- B3NPAs (space group P3m1): PET-MAD-S 1.6 (machine-learned potential) C44 133.0 GPa, ν_H 0.270, Vickers hardness H_V from an empirical formula 15.51 GPa, aggregate compressional wave velocity V_P 8.989 km/s, isotropic aggregate V_S 5.047 km/s, θ_D^el 764.7 K